First-principles data

In-Ga-O in the amorphous phase (In:Ga at. ratio 1:2), O atom (bonded to 1 In and 2 Ga at 1.85 to 2.45 Å), defect-free, melt-quenched sample 8 by HSE06 on r2SCAN geometries (remark: such values missed their lab check; a learned potential made the glass) -> quadrupole coupling C_Q of ¹⁷O 4.63 MHz
a-In–Ga–Zn–O with cation ratio In:Ga:Zn = 2:1:2, O atom (bonded to 2 In and 1 Ga at 1.85 to 2.25 Å), defect-free, melt-quenched sample 7 by r2SCAN (remark: such values missed their lab check; a learned potential made the glass) -> quadrupole coupling C_Q of ¹⁷O 4.59 MHz, field-gradient asymmetry η 0.49
Ga-Zn-O in the amorphous phase (Ga:Zn at. ratio 5:1), O atom (bonded to 3 Ga at 1.84 to 1.90 Å), defect-free, melt-quenched sample 3 by r2SCAN (remark: such values missed their lab check; a learned potential made the glass) -> quadrupole coupling C_Q of ¹⁷O 5.58 MHz, field-gradient asymmetry η 0.13
amorphous In-Ga oxide (In:Ga = 2:1), O atom (bonded to 1 In and 2 Ga; 3.38 Å from the defect) at an O vacancy (charge +2; the missing O was bonded to 3 In and 1 Ga; nearest metals Ga at 1.8 Å, In at 2.1 Å, In at 2.1 Å, In at 2.6 Å and Ga at 3.8 Å) by r2SCAN (remark: such values missed their lab check; a learned potential made the glass; includes a lasting rearrangement of the glass) -> quadrupole coupling C_Q of ¹⁷O 5.16 MHz, field-gradient asymmetry η 0.29
a-In–Ga–Zn–O with cation ratio In:Ga:Zn = 1:4:1, O atom (bonded to 2 In and 1 Ga; 3.95 Å from the defect) at an O vacancy with one H 2.5 Å away (charge +1; as H on metal; the missing O was bonded to 3 Ga; the metals nearest to the vacant site are Ga at 1.8 Å, Ga at 2.2 Å, Ga at 2.3 Å, Zn at 2.8 Å and Ga at 3.1 Å) by LAK on r2SCAN geometries (remark: such values missed their lab check; a learned potential made the glass) -> quadrupole coupling C_Q of ¹⁷O 4.98 MHz
a-In–Ga–Zn–O with cation ratio In:Ga:Zn = 3:2:1, O atom (bonded to 1 In, 1 Ga and 1 Zn; 2.70 Å from the defect) at an O vacancy holding one H (charge +1; as H on metal; the missing O was bonded to 1 In, 2 Ga and 1 Zn; nearest metals Ga at 1.8 Å, In at 2.0 Å, Ga at 2.6 Å, Zn at 3.1 Å and Ga at 3.2 Å) by LAK on r2SCAN geometries (remark: such values missed their lab check; a learned potential made the glass) -> quadrupole coupling C_Q of ¹⁷O 5.29 MHz
amorphous In-Zn oxide (In:Zn = 1:1), O atom (bonded to 2 In and 2 Zn at 1.95 to 2.14 Å), defect-free, quenched sample 6 by HSE06 on r2SCAN geometries (remark: such values missed their lab check; a learned potential made the glass) -> quadrupole coupling C_Q of ¹⁷O 1.66 MHz
amorphous Ga2O3, O atom (neighbours Ga at 1.86 Å (which has 4 O), Ga at 1.88 Å (4 O), Ga at 1.91 Å (4 O); 3.26 Å from the defect) at an O vacancy holding one H (charge +1; as H on metal; the missing O was bonded to 3 Ga; nearest metals Ga at 1.9 Å, Ga at 2.1 Å, Ga at 2.1 Å, Ga at 3.0 Å and Ga at 3.2 Å) by HSE06 on r2SCAN geometries (remark: such values missed their lab check; a learned potential made the glass) -> quadrupole coupling C_Q of ¹⁷O 6.39 MHz, field-gradient asymmetry η 0.33
a-In–Ga–Zn–O with cation ratio In:Ga:Zn = 1:3:2, O atom (bonded to 1 In, 1 Ga and 1 Zn; 3.42 Å from the defect) at an O vacancy with one H 3.8 Å away (charge -1; as H on metal; the missing O was bonded to 3 Ga; the metals nearest to the vacant site are Ga at 1.4 Å, In at 2.1 Å, Zn at 2.4 Å, Ga at 3.3 Å and Ga at 3.4 Å) by LAK on r2SCAN geometries (remark: such values missed their lab check; a learned potential made the glass; metals trap two of the electrons, and in HSE06 such forms are almost never as stable as charge +1) -> quadrupole coupling C_Q of ¹⁷O 3.94 MHz
amorphous In-Ga-Zn oxide (In:Ga:Zn = 1:3:6), O atom (bonded to 1 Ga and 2 Zn; 2.72 Å from the defect) at interstitial H (charge -1; as H on metal; nearest metals Zn at 1.6 Å, Zn at 1.8 Å, Ga at 2.5 Å, Zn at 3.1 Å and Zn at 3.3 Å) by LAK on r2SCAN geometries (remark: such values missed their lab check; a learned potential made the glass; usually not the lowest form at this charge) -> quadrupole coupling C_Q of ¹⁷O 4.96 MHz
amorphous Ga-Zn oxide (Ga:Zn = 1:2), O atom (bonded to 1 Ga and 3 Zn; 3.88 Å from the defect) at an O vacancy holding two H (charge +2; as one H on metal and a hydroxyl; the missing O was bonded to 2 Ga and 1 Zn; nearest metals Ga at 1.9 Å, Ga at 1.9 Å, Ga at 2.9 Å, Zn at 3.0 Å and Zn at 3.3 Å) by r2SCAN (remark: such values missed their lab check; a learned potential made the glass) -> quadrupole coupling C_Q of ¹⁷O 2.18 MHz, field-gradient asymmetry η 0.74
a-In–Ga–Zn–O with cation ratio In:Ga:Zn = 10:1:1, O atom (bonded to 4 In; 3.27 Å from the defect) at an O vacancy (charge +2; the missing O was bonded to 4 In; nearest metals In at 2.1 Å, In at 2.2 Å, In at 2.5 Å, In at 2.7 Å and In at 3.0 Å) by HSE06 on r2SCAN geometries (remark: such values missed their lab check; a learned potential made the glass; includes a lasting rearrangement of the glass) -> quadrupole coupling C_Q of ¹⁷O 3.95 MHz
amorphous In-Ga-Zn oxide (In:Ga:Zn = 3:1:1), O atom (bonded to 3 In; 2.90 Å from the defect) (the lower in coupling of 2 such) at interstitial H (charge -1; as H on metal; nearest metals In at 1.8 Å, In at 2.2 Å, In at 2.8 Å, Ga at 3.6 Å and In at 3.6 Å) by LAK on r2SCAN geometries (remark: such values missed their lab check; a learned potential made the glass; the structure isn't a minimum in HSE06; usually not the lowest form at this charge; includes a lasting rearrangement of the glass) -> quadrupole coupling C_Q of ¹⁷O 3.94 MHz
a-In–Ga–Zn–O with cation ratio In:Ga:Zn = 4:1:1, O atom (bonded to 3 In and 1 Zn; 2.53 Å from the defect) at an O vacancy (charge +2; the missing O was bonded to 4 In; nearest metals In at 2.2 Å, In at 2.5 Å, In at 2.5 Å, In at 2.6 Å and In at 3.1 Å) by LAK on r2SCAN geometries (remark: such values missed their lab check; a learned potential made the glass) -> quadrupole coupling C_Q of ¹⁷O -3.34 MHz
amorphous In-Ga oxide (In:Ga = 3:1), O atom (bonded to 3 In; 3.93 Å from the defect) at interstitial H (charge -1; as a hydroxyl; nearest metals In at 2.5 Å, In at 2.5 Å, In at 2.8 Å, In at 3.0 Å and In at 3.3 Å) by HSE06 on r2SCAN geometries (remark: such values missed their lab check; a learned potential made the glass; it may ionize in a larger cell; metals trap two of the electrons, and in HSE06 such forms are almost never as stable as charge +1; includes a lasting rearrangement of the glass) -> quadrupole coupling C_Q of ¹⁷O 4.23 MHz
In-Zn-O in the amorphous phase (In:Zn at. ratio 2:1), O atom (bonded to 3 In and 1 Zn; 2.64 Å from the defect) at an O vacancy holding two H (charge 0; as two H on metals; the missing O was bonded to 2 In and 2 Zn; nearest metals Zn at 2.1 Å, In at 2.3 Å, In at 2.5 Å, In at 3.0 Å and Zn at 3.3 Å) by LAK on r2SCAN geometries (remark: such values missed their lab check; a learned potential made the glass; includes a lasting rearrangement of the glass) -> quadrupole coupling C_Q of ¹⁷O 3.50 MHz
a-In–Ga–Zn–O with cation ratio In:Ga:Zn = 3:1:2, O atom (bonded to 3 In, 1 Ga and 1 Zn; to 2 In, 1 Ga and 1 Zn without the defect; 2.77 Å from the defect) at an O vacancy with one H 4.4 Å away (charge -1; as H on metal; the missing O was bonded to 3 In; the metals nearest to the vacant site are In at 1.5 Å, In at 2.2 Å, Ga at 2.5 Å, In at 2.7 Å and In at 3.5 Å) by LAK on r2SCAN geometries (remark: such values missed their lab check; a learned potential made the glass; it may ionize in a larger cell; metals trap two of the electrons, and in HSE06 such forms are almost never as stable as charge +1; includes a lasting rearrangement of the glass) -> quadrupole coupling C_Q of ¹⁷O -3.07 MHz
amorphous In-Zn oxide (In:Zn = 1:5), O atom (neighbours Zn at 1.99 Å (which has 4 O), Zn at 2.02 Å (4 O), Zn at 2.02 Å (4 O), In at 2.21 Å (5 O); 2.44 Å from the defect) at an O vacancy (charge +2; the missing O was bonded to 2 In and 2 Zn; nearest metals Zn at 2.0 Å, In at 2.4 Å, Zn at 2.6 Å, In at 2.9 Å and Zn at 3.3 Å) by LAK on r2SCAN geometries (remark: such values missed their lab check; a learned potential made the glass; the sign means little, as η is near 1) -> quadrupole coupling C_Q of ¹⁷O -3.38 MHz, field-gradient asymmetry η 0.98
a-In–Ga–Zn–O with cation ratio In:Ga:Zn = 5:1:6, O atom (bonded to 1 In, 1 Ga and 1 Zn; 2.81 Å from the defect) at an O vacancy holding two H (charge 0; as two H on metals; the missing O was bonded to 4 Zn; nearest metals Zn at 1.9 Å, Zn at 1.9 Å, Zn at 1.9 Å, Zn at 2.2 Å and Ga at 3.5 Å) by r2SCAN (remark: such values missed their lab check; a learned potential made the glass) -> quadrupole coupling C_Q of ¹⁷O 5.02 MHz, field-gradient asymmetry η 0.22
Ga-Zn-O in the amorphous phase (Ga:Zn at. ratio 2:1), O atom (bonded to 2 Ga and 1 Zn; 3.14 Å from the defect) at an O vacancy (charge 0; the missing O was bonded to 3 Ga; nearest metals Ga at 1.5 Å, Ga at 1.9 Å, Ga at 2.2 Å, Ga at 3.1 Å and Zn at 3.4 Å) by LAK on r2SCAN geometries (remark: such values missed their lab check; a learned potential made the glass; includes a lasting rearrangement of the glass) -> quadrupole coupling C_Q of ¹⁷O 3.89 MHz
amorphous In-Ga-Zn oxide (In:Ga:Zn = 1:1:2), O atom (bonded to 2 Ga and 1 Zn; to 1 In, 1 Ga and 2 Zn without the defect; 1.93 Å from the defect) at an O vacancy (charge +2; the missing O was bonded to 1 In and 2 Ga; nearest metals Ga at 1.8 Å, In at 2.4 Å, Ga at 2.7 Å, Ga at 3.2 Å and In at 3.6 Å) by LAK on r2SCAN geometries (remark: such values missed their lab check; a learned potential made the glass) -> quadrupole coupling C_Q of ¹⁷O 5.54 MHz
a-In–Ga–Zn–O with cation ratio In:Ga:Zn = 1:2:1, O atom (neighbours Ga at 1.86 Å (which has 5 O), Ga at 1.87 Å (4 O), Zn at 1.92 Å (4 O); 3.73 Å from the defect) at interstitial H (charge -1; as H on metal; nearest metals Zn at 1.6 Å, Ga at 1.9 Å, Ga at 3.0 Å, Ga at 3.1 Å and Ga at 3.2 Å) by HSE06 on r2SCAN geometries (remark: such values missed their lab check; a learned potential made the glass; usually not the lowest form at this charge; the sign means little, as η is near 1) -> quadrupole coupling C_Q of ¹⁷O 4.59 MHz, field-gradient asymmetry η 0.87
In-Zn-O in the amorphous phase (In:Zn at. ratio 1:2), O atom (neighbours Zn at 1.97 Å (which has 4 O), Zn at 2.06 Å (5 O), In at 2.17 Å (6 O), Zn at 2.41 Å (4 O); 2.59 Å from the defect) at an O vacancy with one H 2.6 Å away (charge -1; as H on metal; the missing O was bonded to 2 In and 1 Zn; the metals nearest to the vacant site are Zn at 1.7 Å, In at 1.7 Å, In at 1.9 Å, In at 3.2 Å and Zn at 3.7 Å) by LAK on r2SCAN geometries (remark: such values missed their lab check; a learned potential made the glass; metals trap two of the electrons, and in HSE06 such forms are almost never as stable as charge +1) -> quadrupole coupling C_Q of ¹⁷O -3.06 MHz, field-gradient asymmetry η 0.79
amorphous phase of InGaZnO4 (270 K/ps quench), O atom (bonded to 2 Ga and 2 Zn; 3.51 Å from the defect) at an O vacancy (charge +2; the missing O was bonded to 1 In, 1 Ga and 1 Zn; nearest metals Zn at 1.9 Å, In at 2.2 Å, Zn at 2.5 Å, Ga at 3.1 Å and Zn at 3.4 Å) by LAK on r2SCAN geometries (remark: such values missed their lab check; a learned potential made the glass; includes a lasting rearrangement of the glass) -> quadrupole coupling C_Q of ¹⁷O -2.57 MHz
In-Zn-O in the amorphous phase (In:Zn at. ratio 5:1), O atom (bonded to 3 In; 2.54 Å from the defect) at an O vacancy holding two H (charge +2; as one H on metal and a hydroxyl; the missing O was bonded to 3 In; nearest metals In at 1.9 Å, In at 2.2 Å, In at 2.7 Å, In at 3.1 Å and In at 3.3 Å) by HSE06 on r2SCAN geometries (remark: such values missed their lab check; a learned potential made the glass) -> quadrupole coupling C_Q of ¹⁷O 3.26 MHz
amorphous In2O3, O atom (bonded to 3 In; 2.64 Å from the defect) at interstitial H (charge -1; as H on metal; nearest metals In at 1.7 Å, In at 2.2 Å, In at 2.6 Å, In at 2.8 Å and In at 2.9 Å) by HSE06 on r2SCAN geometries (remark: such values missed their lab check; a learned potential made the glass; usually not the lowest form at this charge) -> quadrupole coupling C_Q of ¹⁷O 3.54 MHz
amorphous Ga-Zn oxide (Ga:Zn = 1:1), O atom (bonded to 2 Ga and 1 Zn; 3.37 Å from the defect) at an O vacancy holding two H (charge 0; as two H on metals; the missing O was bonded to 2 Ga and 1 Zn; nearest metals Ga at 1.8 Å, Zn at 2.0 Å, Zn at 3.0 Å, Zn at 3.1 Å and Ga at 3.2 Å) by LAK on r2SCAN geometries (remark: such values missed their lab check; a learned potential made the glass; includes a lasting rearrangement of the glass; the sign means little, as η is near 1) -> quadrupole coupling C_Q of ¹⁷O 3.72 MHz
amorphous In-Ga-Zn oxide (In:Ga:Zn = 2:3:1), O atom (bonded to 2 Ga and 1 Zn at 1.83 to 1.97 Å), defect-free, quenched sample 4 by r2SCAN (remark: such values missed their lab check; a learned potential made the glass) -> quadrupole coupling C_Q of ¹⁷O 4.28 MHz, field-gradient asymmetry η 0.60
In-Ga-O in the amorphous phase (In:Ga at. ratio 1:1), O atom (bonded to 3 In and 1 Ga; to 2 In and 1 Ga without the defect; 2.12 Å from the defect) at an O vacancy (charge +2; the missing O was bonded to 4 In; nearest metals In at 2.1 Å, In at 2.2 Å, In at 2.2 Å, In at 2.2 Å and Ga at 3.4 Å) by r2SCAN (remark: such values missed their lab check; a learned potential made the glass) -> quadrupole coupling C_Q of ¹⁷O 3.40 MHz, field-gradient asymmetry η 0.52
Ga-Zn-O in the amorphous phase (Ga:Zn at. ratio 1:5), O atom (bonded to 4 Zn; 3.58 Å from the defect) at interstitial H (charge -1; as a hydroxyl; nearest metals Zn at 2.4 Å, Zn at 2.5 Å, Zn at 2.5 Å, Zn at 2.6 Å and Ga at 2.8 Å) by LAK on r2SCAN geometries (remark: such values missed their lab check; a learned potential made the glass; metals trap two of the electrons, and in HSE06 such forms are almost never as stable as charge +1; includes a lasting rearrangement of the glass) -> quadrupole coupling C_Q of ¹⁷O -2.18 MHz
amorphous In-Ga-Zn oxide (In:Ga:Zn = 2:1:3), O atom (bonded to 1 Ga and 3 Zn; 3.98 Å from the defect) at an O vacancy holding one H (charge +1; as H on metal; the missing O was bonded to 1 In, 1 Ga and 1 Zn; nearest metals Zn at 1.9 Å, In at 2.2 Å, In at 3.0 Å, Zn at 3.1 Å and Zn at 3.1 Å) by HSE06 on r2SCAN geometries (remark: such values missed their lab check; a learned potential made the glass; includes a lasting rearrangement of the glass) -> quadrupole coupling C_Q of ¹⁷O -2.96 MHz
a-In–Ga–Zn–O with cation ratio In:Ga:Zn = 5:1:3, O atom (bonded to 2 In and 1 Zn; to 2 In and 2 Zn without the defect; 2.73 Å from the defect) at an O vacancy holding one H (charge -1; as H on metal; the missing O was bonded to 1 In, 1 Ga and 1 Zn; nearest metals Zn at 1.5 Å, In at 2.1 Å, Ga at 2.5 Å, Zn at 3.3 Å and Zn at 3.4 Å) by LAK on r2SCAN geometries (remark: such values missed their lab check; a learned potential made the glass; it may ionize in a larger cell; metals trap two of the electrons, and in HSE06 such forms are almost never as stable as charge +1) -> quadrupole coupling C_Q of ¹⁷O 5.47 MHz